First-principles data

## C18H12AuS12 (space group P-1)
LDA results
DOS within ~0.4 eV of EF: 0.120 states/eV per atom